DFT results

Calculations on the reaction O-Cu(acac)* + H2O → O-Cu(OH)* + Hacac (co-reactant's ligand exchange; following O-H* + Cu(acac)2 → O-Cu(acac)* + Hacac; the grafted Cu is bonded to one O of the surface) on α-cristobalite SiO<sub>2</sub>(101) surface with a single-silanol density of 4.9 nm⁻² (1.63 nm² slab cell) with ωB97M-V//r²SCAN+rVV10 (remark: not checked against measurements) yield an adsorption energy before reaction (negative if bound) of -0.95 eV, a reaction energy (from the separated reactants to the separated products) of 1.04 eV, a reaction energy (from the separated reactants to the adsorbed products, before desorption) of 0.23 eV and a desorption energy of the gaseous product of 0.81 eV.

With RPBE, we obtain for Zr_Ir at the Σ5 (310)[001] STGB of CsCl-type IrAl (Γ = 1/0.85 atoms/nm²) (remark: not checked against measurements) a Rice-Wang change in the work of separation per solute atom (negative if embrittling) (solute at its most stable site on either fracture surface) of -0.71 eV.

With r²SCAN, we obtain for an O atom (bonded to 2 Ga and 1 Zn; 3.66 Å from the defect) at interstitial H (charge +1; as a hydroxyl; nearest metals Ga at 2.4 Å, Ga at 2.5 Å, In at 2.6 Å, Ga at 2.7 Å and In at 3.0 Å) in amorphous In-Ga-Zn oxide (In:Ga:Zn = 1:2:1) (remark: such values missed their lab check; a learned potential made the glass) a quadrupole coupling C_Q of ¹⁷O of 5.20 MHz and a field-gradient asymmetry η of 0.66.

With r²SCAN+rVV10, we obtain for the reaction SnH4(g) → SnH3* + H* (dissociative adsorption) at the two atoms of one dimer (bare Ge and bare Ge) on otherwise Cl-covered Ge(001)-2×1 (2.56 nm² cell) a zero-point correction to the activation barrier (from the adsorbed state) of -0.02 eV, a zero-point correction to the transition-state energy (relative to the separated reactants) of 0.03 eV, a zero-point correction to the adsorption energy before reaction of 0.04 eV and a zero-point correction to the reaction energy (from the separated reactants to the product) of 0.07 eV.

Calculations on the reaction Pt(CH3)3Cp(g) + 23 H2O2(g) → Pt(s) + 8 CO2(g) + 30 H2O(g) with r²SCAN+rVV10//rev-vdW-DF2 (remark: this method missed its lab check, putting depositions too far uphill) yield an electronic reaction energy of -75.17 eV, a reaction free energy with each gas at 1 bar (200 °C) of -84.37 eV, a reaction free energy with each gas at 1 bar (300 °C) of -86.20 eV and a reaction free energy with each gas at 1 bar (400 °C) of -87.98 eV.

With GGA-PBEsol, we obtain for a 2-atom Sn cluster on monolayer 1T-SnS2 (lowest form found, unreacted with the surface) (remark: the same calculation in r2SCAN+rVV10 missed its lab check; the program warned about an electronic state) a binding energy per atom against free atoms (positive if bound) of 2.84 eV.

With r²SCAN, we obtain for an O atom (bonded to 3 In at 2.06 to 2.12 Å) in amorphous InZnO_x (In/Zn = 1/3) (melt-quench model no. 7, without defects) (remark: such values missed their lab check; a learned potential made the glass) a quadrupole coupling C_Q of ¹⁷O of 4.55 MHz and a field-gradient asymmetry η of 0.81.

Calculations on polar orthorhombic (Pca21) Hf0.5Zr0.5O2 with Mg on 6.25% of the cation sites and compensating vacancies on 3.12% of the O sites ((001) film at 0% biaxial strain, one quasi-random Hf15Zr15Mg2O62 cell, uniform polarization reversal through the tetragonal structure) with HSE06 on r²SCAN+rVV10 geometries (remark: the tetragonal structure is distorted) yield a theoretical band gap (at the transition state) of 5.63 eV.

With rev-vdW-DF2, we obtain for the band of the C-H stretch of CH3 bonded to Al and Ru (the higher in wavenumber of 2 such; one mode per cell) at the reacting site after the step AlMe3 → AlMe2* + Me* on Ru(0001) with hcp-site O at one-quarter-monolayer coverage in a (2×2) arrangement (lateral cell size 1.0 nm²) (remark: such values missed their lab check in r2SCAN+rVV10; the product may have lower forms) a harmonic wavenumber of 2911 cm-1.

With ωB97M-V//ωB97X-D3(BJ), we obtain for gaseous Ti(MeCp)H3 (name: trihydrido(methylcyclopentadienyl)titanium) a change in the cation's energy on relaxing from the neutral's geometry (the cation is rearranged) of -1.84 eV and a change in the anion's energy on relaxing from the neutral's geometry of -0.36 eV.

Calculations on the aqueous reaction in which water splits the Si-O bond of SiF<sub>3</sub>-OPO(OH)<sub>2</sub> (a molecular model of phosphosilicate glass) (neat H₂O, associative path, 3 added explicit H₂O) with PBE0-D3(BJ)/SMD//B3LYP-D4 (remark: this method missed its lab check) yield a Gibbs energy barrier at 25 °C (largest rise from the reactants or any minimum reached first) of 24.8 kJ/mol and a log10 of the Eyring rate per bond in s⁻¹ (25 °C, in pure water) of 8.4.

Calculations on scission of surface-bound CH<sub>3</sub>C into surface-bound CH<sub>3</sub> and a carbon adatom on the Si/Ti termination of Ti<sub>5</sub>Si<sub>3</sub>(0001) with optB88-vdW//rev-vdW-DF2 (remark: not checked against measurements; the program warned about an electronic state; an adsorbed atom has sunk below the surface) yield a reaction energy (each species adsorbed separately) of -2.82 eV.

Calculations on a F interstitial defect neighboring In-site Mo (F<sub>i</sub>–Mo<sub>In</sub>) in bixbyite indium oxide (charge +1, spin 1/2, on the In site with 6 O at a mean 2.19 Å, about C1 symmetry, nucleus: Mo with 6 O at 1.85 to 2.18 Å and 1 F at 2.07 Å, part of the defect and with the most spin) with DD-PBE0 on HSE06 geometries (remark: not checked against measurements) yield a quadrupole coupling eQVzz/h of ⁹⁵Mo of -4.86 MHz.

With r²SCAN+rVV10, we obtain for HNMe2 adsorbed on hydroxylated α-Al2O3(0001), with 5.1 terminal OH and 5.1 bridging OH per nm² (coverage 0.73 per nm², reacted: C2H8N (with H from the surface, unbound)) (remark: not checked against measurements; other products may be lower) a reactive adsorption energy from the gas (negative if exothermic) of -1.95 eV.

Calculations on Sr/Si co-substituted AlN in the layered hexagonal phase, kept flat, with cation-site fractions of 4.17% and 4.17%, respectively (no applied stress, one SQS realization with cell contents Al<sub>44</sub>Sr<sub>2</sub>Si<sub>2</sub>N<sub>48</sub>) with r²SCAN+rVV10 (remark: not checked against measurements) yield a lattice constant a of 3.320 Å and a lattice constant c of 4.205 Å.

Calculations on an O atom (bonded to 4 In; 3.63 Å from the defect) at interstitial H (charge -1; as H on metal; nearest metals Ga at 1.6 Å, Ga at 2.9 Å, In at 3.0 Å, Zn at 3.5 Å and Ga at 3.5 Å) in amorphous InGaZnO_x (In/Ga/Zn molar ratio 3/2/1) with r²SCAN (remark: such values missed their lab check; a learned potential made the glass; usually not the lowest form at this charge) yield a quadrupole coupling C_Q of ¹⁷O of 3.18 MHz and a field-gradient asymmetry η of 0.82.